Calculated properties

bare NiSi(010), in the setting Pnma, whose b is the shortest axis, reaction Hf(NMe2)4 → Hf(NMe2)3* + NMe2* (Hf(NMe2)4 = tetrakis(dimethylamido)hafnium) at a full inhibitor layer of butanethiol (bound by BuSH → C4H9S* + H*; 4.4 per nm²), 1.13 nm² cell, gas at 10 Pa by transition-state theory on r2SCAN+rVV10 (remark: not checked against measurements; crowded by its periodic images; from a constrained structure, not a true saddle; the final products' energy is unknown; the slab has a lower form; with estimated vibrations) → log10 of the net rate per site in s⁻¹, ignoring competing reactions (150 °C) -56.5, log10 of the net rate per site in s⁻¹, ignoring competing reactions (250 °C) -47.0, log10 of the net rate per site in s⁻¹, ignoring competing reactions (350 °C) -40.6
OH-terminated amorphous Al₂O₃ (7.2 OH nm⁻²), reaction GaCl3 → GaCl2* + Cl* at a full inhibitor layer of aniline (bound by aniline + OH* → C6H6N* + H2O; 4.5 per nm²), surface cell area 1.11 nm², p = 10 Pa by transition-state theory on r2SCAN+rVV10 (remark: not checked against measurements; in the adsorbed product the ligand only bridges to the surface; one patch of a glass that a learned potential made; the product can fall back, so it assumes a further step that takes 1 s; the slab has a lower form; with estimated vibrations) → log10 of the net rate per site in s⁻¹, ignoring competing reactions (150 °C) -14.6, log10 of the net rate per site in s⁻¹, ignoring competing reactions (250 °C) -14.4, log10 of the net rate per site in s⁻¹, ignoring competing reactions (350 °C) -14.3
amorphous SiO2 with 4.1 OH per nm², carrying the product of O-H* + Ru(acac)2(CO)2 → O-Ru(acac)(CO)2* + Hacac, H2 adsorbed, surface cell area 1.45 nm², p = 10 Pa by transition-state theory on rev-vdW-DF2//r2SCAN+rVV10 (remark: not checked against measurements; one patch of a glass that a learned potential made; the precursor's own reaction is doubtful; the slab has a lower form) → log10 of the equilibrium fractional coverage by the intact molecule, ignoring reactions (250 °C) -4.9
amorphous Si₃N₄, surface groups: 4.3 NH₂/nm² + 4.3 NH/nm², tetrakis(dimethylamido)hafnium adsorbed on a full inhibitor layer of phenol (bound by phenol → C6H5O* + H*; 1.7 per nm²), simulation cell cross-section 1.16 nm² by transition-state theory on optB88-vdW//r2SCAN+rVV10 (remark: not checked against measurements; one patch of a glass that a learned potential made; the slab has a lower form; with estimated vibrations) → Arrhenius activation energy of molecular desorption (250 °C) 1.30 eV, log10 of the rate constant of molecular desorption in s⁻¹ (150 °C) 3.6, log10 of the rate constant of molecular desorption in s⁻¹ (250 °C) 6.6, log10 of the rate constant of molecular desorption in s⁻¹ (350 °C) 8.6
bare W(110) surface, reaction HfCpCl3 → Hf(C5H5)Cl2* + Cl* (HfCpCl3 = trichloro(cyclopentadienyl)hafnium) at a full inhibitor layer of butanethiol (bound by BuSH → C4H9S* + ½ H2; 6.1 per nm²), less one molecule per cell,, surface cell area 1.48 nm², p = 10 Pa by transition-state theory on r2SCAN+rVV10 (remark: not checked against measurements; from a constrained structure, not a true saddle; the inhibitors move aside, over an unknown barrier; the product can fall back, so it assumes a further step that takes 1 s; the reference layer relaxed to a lower form; the top may be a constrained point on the way into the layer; with estimated vibrations) → log10 of the net rate per site in s⁻¹, ignoring competing reactions (150 °C) -28.0, log10 of the net rate per site in s⁻¹, ignoring competing reactions (250 °C) -25.5, log10 of the net rate per site in s⁻¹, ignoring competing reactions (350 °C) -23.7
amorphous Ta2O5 with 4.7 OH per nm², reaction [C6H6N]* + MoCl5 → Cl* + [C6H6N]MoCl4* at a full inhibitor layer of aniline (bound by aniline + OH* → C6H6N* + H2O; 3.9 per nm²), 1.27 nm² cell, gas at 10 Pa by transition-state theory on rev-vdW-DF2//r2SCAN+rVV10 (remark: not checked against measurements; from a constrained structure, not a true saddle; its electronic state is in doubt; one patch of a glass that a learned potential made; the adsorbed precursor is ionized, so this holds only at about one per cell; the slab has a lower form; the top may be a constrained point on the way into the layer; the top of the way in, as none of the reaction's own was located; with estimated vibrations) → log10 of the forward rate per site in s⁻¹, ignoring the reverse reaction (400 °C) -1.6
bare TiN(100), reaction Ru(tmm)(CO)3 → Ru(tmm)(CO)2* + CO* (Ru(tmm)(CO)3 = tricarbonyl(trimethylenemethane)ruthenium) at a full inhibitor layer of 1,3-dimethylimidazol-2-ylidene (bound by IMe → C5H7N2* + ½ H2; 3.4 per nm²), less one molecule per cell,, 1.78 nm² cell, gas at 10 Pa by transition-state theory on r2SCAN+rVV10 (remark: not checked against measurements; a higher saddle may lie on the way; an unconfirmed saddle; its electronic state is in doubt; the product can fall back, so it assumes a further step that takes 1 s; with estimated vibrations) → log10 of the net rate per site in s⁻¹, ignoring competing reactions (150 °C) -11.6, log10 of the net rate per site in s⁻¹, ignoring competing reactions (250 °C) -12.0, log10 of the net rate per site in s⁻¹, ignoring competing reactions (350 °C) -12.2
Si(110), with one H on each top Si atom versus methylated amorphous SiO2 (a model of SiOCH), with 2.8 Si-CH3 and 1.4 OH per nm², initial uptake of tricarbonyl(2,3-dimethylbutadiene)ruthenium with no inhibitor, p_precursor = 10 Pa by transition-state theory on ωB97M-V//r2SCAN+rVV10 (no better than guessing on published processes) (remark: r2SCAN+rVV10 missed its lab check on sticking probabilities; first steps on ideal surfaces, not a film's selectivity; one patch of a glass that a learned potential made; the slab may have a lower form; this approach missed its lab check on selectivity; uptake on SiOCH may be too low) → log10 of the uptake rate on H-terminated Si(110) over that on SiOCH (150 °C) -3.9